[DFT-PBE] Hf3Ge3N8 (R3), C substituting for N (next to 3 Ge), 1 in 16: unit-cell edge length a = 10.25 angstrom, cell length c = 6.364 angstrom, average nearest-neighbor distance at the 3-coordinate dopant site = 2.041 angstrom, volume change per atom = 1.181 %
[DFT (LDA)] TaWMoAs₂P (Cm, #8): mean bond length at the P site for 6-fold coordination = 2.497 angstrom, mean bond length at the As site for 6-fold coordination = 2.533 angstrom
[MACE-MPA-0 (machine-learned potential)] ordered Sc₂In₀.₅Ga₀.₅ (P-6m2, #187), (11-20) surface, 9.9 Å thick film: surface formation energy = 1.10 J m⁻²
[DFT-PBE] A15 Mo₃Ga, Zn substitutional on Ga (Zn(Ga)), 12.5% Zn-doped: electronic DOS in a window of about ±0.4 eV centered on the Fermi energy = 0.459 states/eV per atom
[DFT-PBEsol] Sc2InN3 (C2/m), (100) surface, 14.4 Å film: calculated energy band gap = 0.29 eV
[DFT-PBEsol] LiC (Immm, #71), Ga substitutional on C (Ga(C)), -1.5% (100) epitaxial strain, dopant fraction 1/16 (remark: doubtful: the moment doesn't fit the electron count, so bands are partly filled on this k-mesh): total spin moment ms of the cell = 0.778 μB, highest spin magnetic moment among all atomic sites = 0.072 μB
[DFT-PBEsol] KLaO₂ (R-3m, #166): calculated largest eigenvalue gap in the neighborhood of the Fermi level = 3.749 eV, calculated energy gap between occupied and unoccupied states = 3.749 eV
[RPBE] rhombohedral Bi (R-3m), (11-20) surface, 13.8 Å film (remark: doubtful: it includes the strain energy of another functional's geometry): surface formation energy = 0.29 J m⁻² [experiment: Bi (phase not stated): mean surface energy = 0.5 J/m² (513 K)]
[PBE+D3(BJ)] vanadium(IV) sulfide (P-3m1, #164), sheet, 5 layers thick: cleavage energy Ecl = 0.64 J m⁻²
[DFT-PBEsol] NiTi (P2₁/m, #11), (010) surface, 11.9 Å thick film: work function φ = 4.35 eV
[DFT-PBEsol] Na3BiO4 (Cmmm), under -0.8% of biaxial strain in the (001) plane (on the ordered crystal's own axes): unit-cell edge length a = 6.659 angstrom, lattice parameter b = 9.331 angstrom, cell length c = 3.320 angstrom
[DFT-PBE] Rh2O3 (R-3c): unit-cell edge length a = 5.176 angstrom, cell length c = 14.02 angstrom [experiment: a = 5.127 Å (I, corundum, 298 K)]
[SCAN] HfZr2TiN4 (Pmm2), neutral Zr vacancy (site 2 of 2), 32-atom cell, from the pure elements (remark: doubtful: it includes the strain energy of another functional's geometry): formation energy = 2.96 eV
[r²SCAN+D3(BJ)] In3GaAlP2As3 (Cm) (remark: doubtful: it includes the strain energy of another functional's geometry): formation energy = -0.43 eV atom⁻¹
[PBE0@PBE] ZB indium monophosphide, neutral P on the In site (P(In)), supercell size: 32 atoms: calculated largest eigenvalue gap in the neighborhood of the Fermi level = 1.257 eV, calculated energy gap between occupied and unoccupied states = 1.257 eV [experiment: undoped InP (zincblende, F-43m): band gap = 1.42 eV (0 K)]
[HSE06@PBE] ordered Mg₀.₅Zn₀.₅O (R3m, #160), (11-20) surface, 9.7 Å thick film: electron affinity χ = 3.37 eV
[PBE+D3(BJ)] FeCoO₄ (P2/m, #10): volume = 10.3 Å³/atom
[DFT-PBE] MgSiO3 (C2/m), (001) surface, 16.7 Å film: surface formation energy = 1.44 J m⁻²
[DFT-PBEsol] ordered Sc₀.₅Al₀.₅N (I4₁/amd, #141), (001) surface, 6.3 Å thick film: electron affinity χ = 2.41 eV
[DFT-PBE] AuAgSn₂ (P-3m1, #164), (10-10) surface, 7.4 Å thick film (remark: doubtful: it includes the strain energy of another functional's geometry): surface formation energy = 0.67 J m⁻²
[DFT-PBEsol] Cd₅ZnSSe₅ (Pm, #6), neutral missing Cd atom (v(Cd)) (site 5 of 5), supercell size: 24 atoms (remark: doubtful: the cell isn't fully relaxed): total spin moment ms of the cell = 0.000 μB, highest spin magnetic moment among all atomic sites = 0.000 μB
[DFT-PBE] orthorhombic platinum monosilicide, (010) surface, 9.1 Å thick film: mean nearest-neighbour (NN) spacing = 2.396 angstrom, separation of the film's two opposite outermost atomic planes = 7.198 angstrom, minimum nearest-neighbour distance = 2.355 angstrom
[DFT (LDA)] ZrO2 (P42/nmc), (100) surface, 9.0 Å film: E_vac − E_VBM = 5.60 eV
[rSCAN] Li₃Mg₃Hg₂ (P-6m2, #187), Cu substitutional on Hg (Cu(Hg)) (site 2 of 2), 1-in-6 replacement (remark: doubtful): electronic DOS in a window of about ±0.4 eV centered on the Fermi energy = 0.322 states/eV per atom